Simulation summary

copper germanium telluride (#44) ((010)-plane biaxial strain: +2%, cell clamped out of plane) was studied in PBEsol+D3(BJ), where its density of states within about 0.2 eV of the Fermi energy equals 0.225 states/eV per atom.